Simulation summary

BaIn in Cmcm by mTASK -> calculated band gap Eg 0.00 eV
In2Al8N8SbAs in P-4 by HSE06 -> calculated band gap Eg 2.07 eV
Mg₆InGa₅ (010) in C2/m, 6.4 Å film by HSE06 -> calculated band gap Eg 0.00 eV
Ca₄Au₅In (110) in P4/mmm, 10.1 Å film by HSE06 -> calculated band gap Eg 0.00 eV
HgGeSb₂ (110) in I-42d, 9.0 Å film by HSE06 -> calculated band gap Eg 0.32 eV
Pt5Cu7 in C2/m, (010) surface, 4.0 Å film by HSE06 -> calculated band gap Eg 0.00 eV
Zr₂Ta₃Ir (10-10) in P6₃/mmc, 4.8 Å film by TASK -> calculated band gap Eg 0.00 eV
B19 TiPd (100) in Pmma, 13.6 Å film by HSE06 -> calculated band gap Eg 0.00 eV